Compound  Symmetry  Case  Theory  Result
BBaNaO₃  No. 12  substitutional H on the O site (site 1 of 2), 1 in 24  hybrid DFT (HSE06)  cell length a 9.564 Å; lattice constant b 5.549 Å; lattice constant c 6.253 Å; mean distance between the dopant and the closest atom 1.348 Å; volume change per atom 0.758 %
GaSiTi₆  No. 187  -  DFT (r2SCAN)  cell length a 5.655 Å; lattice constant c 4.563 Å
C₂Mo₃N₂Ta  No. 187  substitutional B on the C site, 1 in 8  DFT (r2SCAN)  cell length a 2.913 Å; lattice constant c 11.40 Å; avg. dopant–NN distance (6 neighbors) 2.222 Å; volume change per atom 0.627 %
wurtzite-derived BeN₂Si  -  substitutional Ni on the Si site, 1 in 8  hybrid DFT (HSE06)  cell length a 4.995 Å; lattice constant b 5.707 Å; lattice constant c 4.690 Å; avg. dopant–NN distance (4 neighbors) 1.846 Å; volume change per atom 0.925 %
L12 Pt₃Sn  -  substitutional Pb on the Sn site, 1 in 8  DFT (r2SCAN)  cell length a 4.034 Å; avg. dopant–NN distance (12 neighbors) 2.890 Å; volume change per atom 0.662 %
Ca4Ni  R-3m  Zn substituting for Ni, 1 in 7  DFT (r2SCAN)  cell length a 7.940 Å; lattice constant c 9.720 Å; avg. dopant–NN distance (6 neighbors) 2.951 Å; volume change per atom 2.014 %
ZrAuGa  Pnma  Si substituting for Ga, 1 in 8  DFT (r2SCAN)  cell length a 6.751 Å; lattice constant b 4.054 Å; lattice constant c 7.867 Å; avg. dopant–NN distance (9 neighbors) 2.734 Å; volume change per atom -0.451 %
Mo₂N₄NbTi  No. 187  -  DFT (PBEsol)  cell length a 2.858 Å; lattice constant c 11.23 Å
CoFe₅Si₂  No. 115  -  DFT (r2SCAN)  cell length a 3.979 Å; lattice constant c 5.560 Å
RuSn₂  No. 140  substitutional Os on the Ru site, 12.5% Os  DFT (r2SCAN)  cell length a 6.384 Å; lattice constant c 5.771 Å; avg. dopant–NN distance (10 neighbors) 2.812 Å; volume change per atom 0.166 %
AgCs₂F₆Lu  No. 225  -  DFT (r2SCAN)  cell length a 9.161 Å; calculated density 5.725 g/cm^3; avg. NN distance r_NN 2.388 Å; minimum distance between any two atoms 2.135 Å
BaCa₂MgO₈Si₂  No. 147  substitutional Fe on the Si site, 1 in 6  DFT (r2SCAN)  cell length a 5.440 Å; lattice constant c 6.838 Å; avg. dopant–NN distance (4 neighbors) 1.773 Å; volume change per atom 1.092 %